{"formula": "Ti4TaAl3", "sg": "P4/mmm", "xc": "r²SCAN", "shear modulus μ [GPa]": 54, "modulus of elasticity [GPa]": 142}
{"formula": "orthorhombic TaRhGe", "sg": "Pnma", "xc": "r2SCAN+rVV10", "net spin moment [μB/atom]": 0.0}
{"formula": "rhombohedral La6MoO12", "sg": "R-3", "xc": "perturbation theory (r2SCAN)", "ε∞ (AMSET input)": 4.6}
{"formula": "orthorhombic Ti3Zn2Ga", "sg": "Cmmm", "xc": "r²SCAN", "hyperbolic bandwidth [eV]": 0.00, "metric chroma (C*)": 3, "CIELAB L*": 77.2, "a* (redness/greenness)": 0.00, "b*": 3, "smallest principal value of ħω_p [eV]": 2.90}
{"formula": "Fe5Co6Si", "sg": "Immm", "xc": "r²SCAN", "average volume per atom [Å^3/atom]": 11}
{"formula": "triclinic Fe13Pb2", "sg": "P-1", "xc": "r²SCAN", "bulk elastic modulus [GPa]": 131}
{"formula": "monoclinic MnCrF5", "sg": "C2/c", "xc": "r2SCAN+U", "shear modulus μ [GPa]": 35, "modulus of elasticity [GPa]": 87}
{"formula": "trigonal CaAlSiH", "sg": "P3m1", "xc": "r²SCAN", "average volume per atom [Å^3/atom]": 17}